Calculated properties

Formula; Space group; System; Method; Remark; Ideal shear strength τ_max (first peak of true stress vs. strain) [GPa]
Al3Ru2; I4/mmm; Os2Al3-type, (110)[1-10] shear, other stress components relaxed; RPBE; the same calculation in r2SCAN missed its lab check; 13.2